Calculated properties

Within ωB97M-V/SMD//B3LYP-D4 with no outer waters, [Sn(HO2)3(OH)3]²⁻(aq) (octahedral, singlet, ligand bound by 3 O, protonated at O ×3; ligand, in any protonation state: peroxide) is found to have a lowest Wiberg bond order from Sn to the ligand's O of 0.41, a highest Wiberg bond order from Sn to the ligand's O of 0.47, a minimum Sn–OH Wiberg bond order of 0.51 and a maximum Sn–OH Wiberg bond index of 0.57.